Pt4NiPd3Au4Ga4 (I4mm); HSE12s; calculated band-gap energy 0.00 eV
RaGa₂Br₆ (R3), 2D sheet, layer number N = 1; rVV10; ionization energy 6.88 eV